| Compound | System | Functional | Remark | Quadrupole coupling C_Q of ¹⁷O [MHz] |
|---|---|---|---|---|
| amorphous InGaZnO4 of low density (5.24 g/cm³) | O atom (bonded to 1 In, 1 Ga and 1 Zn; 2.51 Å from the defect) at interstitial H (charge -1; as a hydroxyl; nearest metals Ga at 2.6 Å, In at 2.7 Å, In at 2.7 Å, In at 2.9 Å and Zn at 3.0 Å) | HSE06 on r2SCAN geometries | such values missed their lab check; a learned potential made the glass; metals trap two of the electrons, and in HSE06 such forms are almost never as stable as charge +1; includes a lasting rearrangement of the glass | 4.52 |